formula; space group; case; functional; remark; result
monoclinic gadolinium yttrium oxide Gd₃Y₁₃O₂₄; C2; (211̄) facet, top layer 3 O, then 3 O, 3 O, 3 O and Gd₂Y₄, from the bulk band edges; r2SCAN meta-GGA; -; CBM depth below vacuum 1.60 eV
BiGaTeO6; P312; (11-20) surface, ending in half a plane of O over half a plane of O and O; r2SCAN meta-GGA; -; specific surface energy 1.17 J/m²
Ca3Si2O7; Ima2; -; r2SCAN meta-GGA; -; "NN Si–O separation 1.59 Å; NN Ca–O separation 2.22 Å"
2H-CSi; -; Al incorporated on the Si sublattice (Al_Si), at the allowed chemical potentials that minimize its formation energy; r2SCAN with HSE06 band edges; -; "ΔEf(q = 0) with the Fermi energy at the VBM 1.87 eV; ΔEf(q = -1) with the Fermi energy at the VBM 2.03 eV"
monoclinic Sb₂Se₃; C2/m; Br incorporated on the Se sublattice (Br_Se), 4i site at (0.47, 0, 0.71); HSE06 hybrid DFT; -; "(+1/0) defect level above the top of the valence band 0.83 eV; (+1/0) defect level below the bottom of the conduction band 0.00 eV"
wurtzite-stannite Cu₂GeHgS₄; Pmn2₁; Li incorporated on the Hg sublattice (Li_Hg), at the allowed chemical potentials that minimize its formation energy; r2SCAN with HSE06 band edges; -; E_form (EF at midgap) 0.19 eV
anorthite (CaAl2Si2O8); P-1; Al on Si's site, site 2i at 0.4 0.76 0.45; r2SCAN with HSE06 band edges; -; "(0/-1) defect level above the top of the valence band 1.43 eV; (0/-1) defect level below the bottom of the conduction band 5.30 eV"
monoclinic bismuth molybdenum sulfide BiMoS; C2/m; -; r2SCAN+rVV10; -; mean atomic volume 21.9 Å^3/atom
AlF3; Cmcm; Mg on Al's site, site 4a at 0 0 0; HSE06 hybrid DFT; further charges may be stable; "(0/-1) defect level above the top of the valence band 1.04 eV; (0/-1) defect level below the bottom of the conduction band 9.22 eV"
tetragonal barium cadmium antimonide BaCdSb₂; I4/mmm; (101) facet, top layer Sb, then Sb and Cd and, on the other side, top layer Sb, then Cd; r2SCAN+rVV10; -; "average surface energy of the two slab faces 0.66 J/m²; isotropic part of the mean tensile surface stress 0.2 N/m"
monoclinic Cu₂GeHgSSe₃; Cm; (110) facet, top layer half a plane of Hg, then Se and Cu; r2SCAN meta-GGA; -; "average surface energy of the two slab faces 0.38 J/m²; isotropic part of the mean tensile surface stress 0.0 N/m"
La3Mg2Au3Tl; Amm2; neutral Au vacancy, site 2a at 0 0 0.61, Au-rich; r2SCAN meta-GGA; -; ΔEf 2.05 eV
tetragonal titanium phosphide Ti₃P; P4₂/n; (001) facet, top layer Ti (out of TiP), then P (out of TiP) and Ti; r2SCAN meta-GGA; -; vacuum work function 3.87 eV
Nb5Te4; I4/m; (310) surface, ending in Te over Nb, Te and Nb; r2SCAN meta-GGA; -; isotropic part of the surface stress tensor (positive for tension) 0.4 N/m
monoclinic HfO2; P21/c; Al on Hf's site next to La on Hf's site; r2SCAN meta-GGA; "the host may rearrange around Al_Hf–La_Hf(+1); a lower state of Al_Hf–La_Hf(+1) may be missing; the host may rearrange around Al_Hf–La_Hf(0)"; (+1/0) defect level above the top of the valence band -0.39 eV
hexagonal SeTe₂; P6₃mc; -; r2SCAN+rVV10 with HSE06 band edges; -; p-type Fermi-level pinning energy relative to the valence band maximum 0.39 eV
CaCu2Si2; I4/mmm; neutral Cu vacancy, Cu-rich; r2SCAN meta-GGA; -; "unrelaxed defect formation energy 1.52 eV; total magnetic moment change ΔM 0.0 μB"
cubic C; Fd3̄m; Gd substitutional (Gd_C); r2SCAN with HSE06 band edges; 4f levels left out; "(+2/+1) defect level above the top of the valence band 0.20 eV; (+2/+1) defect level below the bottom of the conduction band 5.11 eV; (+1/0) defect level above the top of the valence band 1.41 eV; (+1/0) defect level below the bottom of the conduction band 3.90 eV; (0/-1) defect level above the top of the valence band 2.48 eV; (0/-1) defect level below the bottom of the conduction band 2.82 eV"
Ga2SiSe; I-42d; (101) surface, ending in half a plane of Ga over Se; r2SCAN meta-GGA; -; specific surface energy 0.79 J/m²
orthorhombic AsBiCa₂O₆; Cmc2₁; Sn incorporated on the Bi sublattice (Sn_Bi); r2SCAN with HSE06 band edges; -; "(+1/0) defect level above the top of the valence band 2.03 eV; (+1/0) defect level below the bottom of the conduction band 2.50 eV; (0/-1) defect level above the top of the valence band 2.39 eV; (0/-1) defect level below the bottom of the conduction band 2.14 eV"
orthorhombic nickel boride NiB; Cmcm; (111) facet, top layer B, then Ni; r2SCAN meta-GGA; -; specific surface energy 1.69 J/m²
monoclinic Ga₂O₃; -; C incorporated on the O sublattice next to Si incorporated on the Ga sublattice (C_O–Si_Ga); HSE06 hybrid DFT; -; "(+1/0) defect level above the top of the valence band 3.01 eV; (+1/0) defect level below the bottom of the conduction band 1.17 eV; (0/-1) defect level above the top of the valence band 3.59 eV; (0/-1) defect level below the bottom of the conduction band 0.60 eV"
orthorhombic CuSScSrTe₂; Cmcm; (001) facet, top layer half a plane of SrCuS, then Te; r2SCAN meta-GGA; -; "displacement of surface strontium atoms away from the middle of the slab -0.40 Å; displacement of surface sulfur atoms away from the middle of the slab -0.06 Å; displacement of surface copper atoms away from the middle of the slab -0.35 Å"
hexagonal cobalt tantalum sulfide Co₂Ta₉S₆; P6̄2m; -; r2SCAN meta-GGA; -; "Fermi-level density of states g(EF) in the presence of SOC 0.41 per eV per atom; cohesive energy Ec including the spin-orbit interaction 6.38 eV per atom"
Pt3In0.5Mn0.5; Pm-3m; random alloy; r2SCAN meta-GGA; -; "mean absolute spin magnetic moment within Pt atomic spheres 0.11 μB; mean absolute spin magnetic moment within Mn atomic spheres 4.09 μB"
C40 CrSi₂; -; (101̄1) facet, top layer Si, then CrSi, from the bulk band edges; HSE06 hybrid DFT; -; ionization potential 4.81 eV
RhAuIn4; P4/mmm; (101) surface, ending in In over In and RhAu; r2SCAN meta-GGA; -; displacement of surface indium atoms away from the middle of the slab -0.05 Å
Lu3ScO6; R-3; -; r2SCAN meta-GGA; -; E_f -3.86 eV per atom
monoclinic intermetallic La₂NiAgZn; P2₁/m; (001) facet, top layer LaAg, then Zn; r2SCAN meta-GGA; -; specific surface energy 0.74 J/m²
LaY0.25In0.75O3; Pnma; random alloy; r2SCAN meta-GGA; -; E_f -3.04 eV per atom
SnS₁₋ₓSeₓ (x = 0.5); Pnma; chemically disordered alloy; HSE06 hybrid DFT; -; calculated Eg 1.12 eV
Al2O3; C2/m; K migration by the interstitial mechanism, θ-phase, charge +1; HSE06 hybrid DFT; -; migration barrier Em in the [0 1 0] direction 0.78 eV